Calculations on NbRbBr3 [P6_3/mmc] with r2SCAN+rVV10 yield an E_form of -1.34 eV atom⁻¹.
Calculations on filled skutterudite Fe4CaP12 (double counting: fixed, kelvin: 600) with PBEsol+DMFT at 600 K with a fixed double counting yield a magnetic-ion character at the poorer band edge in DMFT, set to 0 if gapless or if a wide band determines the gap of 0.0 %.
With r2SCAN+rVV10, we obtain for ordered Hf0.5Zr0.5I2 [P2_1/m] a magnetic moment per atom of 0.00 μB per atom.
Calculations on Fe2Mn5S8 [Pm] with r2SCAN+rVV10 yield a density of 3.38 g cm⁻³, a formation energy with respect to competing phases of 42 meV/atom and a cohesive energy of 4.34 eV atom⁻¹.
Calculations on Ca2P2Se6 [P2_1/c] with r2SCAN yield a density of 4.04 g cm⁻³, a formation energy with respect to competing phases of -83 meV/atom and a cohesive energy of 3.67 eV atom⁻¹.
With r2SCAN+rVV10, we obtain for NbCs3S4 [Pnma] a density of 3.64 g cm⁻³, a formation energy with respect to competing phases of -161 meV/atom and a cohesive energy of 4.20 eV atom⁻¹.
Calculations on D022 Al3Nb with r2SCAN yield an E_form of -0.48 eV atom⁻¹.
With r2SCAN, we obtain for U2PS [R-3m] a −ΔE_rxn with H2O(s) of 2.87 eV per molecule.
With HSE06, we obtain for Au2BaSe2 [P4_12_12] a theoretical smallest direct gap of 2.05 eV.
Calculations on NaLiMn3S4 [Fmm2] with r2SCAN (remark: the magnetic order is undecided) yield a maximum magnetic moment on an individual atom of 4.13 μ_B, a saturation magnetization of 0.00 T and a lowest energy among non-FM spin configurations, referenced to FM of -336.1 meV per magnetic atom.
Calculations on K2C2 [Pnma] with HSE06 yield a theoretical smallest direct gap of 5.17 eV.
Calculations on IrBa2O4 [I4/mmm] with HSE06+D3 yield a magnetic moment per atom of 0.00 μB per atom.
With HSE06, we obtain for LiLaSe2 [R-3m] a theoretical electronic band gap of 2.47 eV.
With HSE06, we obtain for SrCO3 [P4_12_12] a theoretical electronic band gap of 7.09 eV.
Calculations on FeNa2O3 [C2/m] (double counting: following, kelvin: 600) with PBEsol+DMFT at 600 K, paramagnetic yield a theoretical energy gap of the paramagnetic state from dynamical mean-field theory of 0.6 eV, a maximum single-axis long-lived local moment of the paramagnetic phase from DMFT of 3.9 μ_B and a maximum DMFT instantaneous local moment √⟨m_z²⟩ of 3.98 μ_B.
With HSE06, we obtain for KSb2O3Br [R3m] a theoretical smallest direct gap of 4.49 eV.
With r2SCAN, we obtain for ReTiBa2O6 [Fm-3m] a saturation magnetization of 0.00 T.
With HSE06, we obtain for LuTl2NaF6 [I4/m] a theoretical smallest direct gap of 5.65 eV, a theoretical band gap with SOC of 5.44 eV, a density of 6.85 g cm⁻³ and a formation energy with respect to competing phases of -7 meV/atom.
With r2SCAN+U, we obtain for MgMnCrO4 [C2/c] a maximum magnetic moment on an individual atom of 3.33 μ_B, a saturation magnetization of 0.00 T and a lowest energy among non-FM spin configurations, referenced to FM of -37 meV per magnetic atom.
With DD-r2SCANH with spin-orbit coupling, we obtain for NbIBr3 [C2] a theoretical electronic band gap of 1.55 eV.
As measured, VS4 (C2/c) has a band gap of 1.0 eV (approximate). With r2SCAN+rVV10, we obtain for patronite VS4 [C2/c] a theoretical smallest direct gap of 1.37 eV.
Calculations on CrVO4 [Cmmm] with PBE yield a magnetic moment per atom of 0.50 μB per atom.
Calculations on AlMgF5 [Immm] with r2SCAN yield a r2SCAN high-frequency relative permittivity of 1.91.
Calculations on Mo5B3 [I4/mcm] (no spin) with r2SCAN yield a shear modulus μ of 178 GPa and a tensile modulus of 449 GPa.